r²SCAN gives a V_{N}-V_{Al} pair in wurtzite aluminium nitride (defect charge of -2) (remark: such values missed their lab check) a mean initial-state N 1s binding energy shift of 2 atoms at 2.6 Å from the defect centre, relative to the pristine crystal of -2.48 eV, a N 1s initial-state CLS (binding-energy scale, perfect-crystal reference) of one atom at a distance of 2.7 Å from the defect centre of -2.26 eV, a N 1s initial-state CLS (binding-energy scale, perfect-crystal reference) of one atom at a distance of 2.9 Å from the defect centre of -0.80 eV, a mean initial-state N 1s binding energy shift of 2 atoms at 3.2 Å from the defect centre, relative to the pristine crystal of -0.62 eV and a mean initial-state N 1s binding energy shift of 2 atoms at 3.6 Å from the defect centre, relative to the pristine crystal of -0.53 eV.
optB88-vdW//rev-vdW-DF2 predicts that the reaction SiI* → I* + Si* on Si/Ti-terminated C54-TiSi2(131) (axes a < b < c) (remark: not checked against measurements; the surface itself rearranges) has a ΔEr (each adsorbed species calculated separately) of -1.17 eV.